DFT results

LDA gives orthorhombic Ge<sub>2</sub>As<sub>2</sub>O (Cmc2<sub>1</sub>, No. 36) a cell volume per atom of 19.9 Å³ per atom.